Computed values

1. ordered Mg0.5Zn0.5Se (P-4m2), silicon at an interstitial site (Si(i)), alloy with an ordered atomic arrangement: HSE06 (remark: the guest may have taken a host atom's site) shortest Si–Se bond length, q = +4 2.28 angstrom